{"compound": "bare Mo(110) slab", "system": "reaction Et2S → C2H5S* + C2H5* (Et2S = diethyl sulfide), 1.12 nm² of surface per supercell", "method": "r2SCAN+rVV10", "QTAIM charge of the reacting Mo atom at the transition state [e]": 0.24, "QTAIM charge of the reacting S atom at the transition state [e]": -0.56, "QTAIM charge of the reacting C atom at the transition state [e]": -0.20}